Simulation summary

compound, case, method, remark, shift of the top interface's electron barrier from the unmodified interface's [eV]
wurtzite Al0.67Sc0.33N(0001) thin-film capacitor with its top and bottom Pt(111) electrodes shorted together, "8 cation planes, ordered alloy with zigzag minority-cation chains, fcc Pt in-plane strained to the film, abrupt interfaces and one domain, metal atoms of the top electrode's first plane replaced by W, polarization pointing into the film from the top interface", RPBE on r2SCAN+rVV10 geometries, not checked against measurements, -1.08